Calculated properties

[HSE06-D3//r2SCAN+rVV10] CF adsorbed on OH-terminated amorphous SiO2 (4.1 OH nm⁻²), coverage 0.69 per nm², reacted: split into CO (with O from the surface, on Si) and F (on Si), 1 C-F bond opened (remark: the same calculation in r2SCAN+rVV10 missed its lab check; one small patch, and a learned potential made the glass; the surface is metastable, as it has a lower form; other products may be lower): reactive adsorption energy from the gas (negative if exothermic) = -2.35 eV
[r2SCAN+rVV10 in VASP] F2 on Si(100)(2×1) with a single OH and a single H on each dimer, the OH groups aligned on one side of the row, coverage 0.85 per nm², reacted: split into 2 × F (on Si), 1 F-F bond opened (remark: not checked against measurements): reactive adsorption energy from the gas (negative if exothermic) = -8.17 eV